Simulation summary

Crystal & Space group & Method & Remark & Energy of mixing from PbO and SrO in the Pbcm structure [meV/atom] \\
\hline
Sr7PbO8 & Fm-3m & rev-vdW-DF2 & doubtful: the cell and its end members may not have kept one structure & -0.447 \\